DFT results

F on O's site next to a vacancy of O in hexagonal La2O3 (P-3m1) (charge -3, spin 1, on the O site with 6 La at a mean 2.73 Å and the O site with 4 La at a mean 2.39 Å, about C1 symmetry, nucleus: La with 6 O at 2.41 to 3.16 Å, 3.75 Å from the atom with the most spin) was studied in r2SCAN on HSE06 geometries (remark: hardly checked against measurements for such a metal; the ground state is unsure; the orbital term is left out, and may be large; the isotropic part lacks core polarization), where its isotropic HFCC for lanthanum-139 equals 71.5 MHz and its ¹³⁹La dipolar hyperfine term A_dip (A∥ = A_iso + 2A_dip) equals 6.09 MHz.